formula & space group & case & theory & theoretical band gap [eV] \\
\hline
Ba2AgSb & Fm-3m & on the lattice of Ca2AgSb & HSE06 & 0.19 \\